Q: What does PBEsol give for U3O8 in P-31m?
A: The net moment is 0.18 μB/atom.

Task: estimate the LDA result for Cu3Au-type Pt3In (-0.8% uniaxial strain along [110]).
Answer: density of states within about 0.2 eV of the Fermi level 0.730 states/eV per atom, mean Fermi velocity 4.043 10⁵ m/s, energy relative to the unstrained cell 0.749 meV/atom and uniaxial stress, positive in tension -1.992 GPa

Q: What does PET-MAD-S 1.6 (machine-learned potential) give for LuBiO4 in P21/c (-1% uniaxial strain along [001])?
A: The energy relative to the unstrained cell is 0.790 meV/atom and the uniaxial stress, positive in tension is -1.978 GPa.

Task: estimate the r2SCAN result for CoNiCu6 in Cmmm.
Answer: net moment 0.24 μB/atom

Task: estimate the r2SCAN result for Mn2TiS4 in Cm (+1.6% biaxial strain in the (001) plane).
Answer: volume 19.0 Å³/atom

Task: estimate the PBEsol+SOC result for CaCuFeGe2 in I-4m2 (remark: not the ground state).
Answer: net moment 0.42 μB/atom

Q: What does PBEsol give for TaMnIr2 in P4/mmm (spins up-up-down)?
A: The net moment is 0.15 μB/atom.

Q: What does r2SCAN+D3(BJ) give for C24H16 in P2_1 (at 2 GPa) (remark: without LO-TO splitting)?
A: The top optical phonon is 3234 cm-1.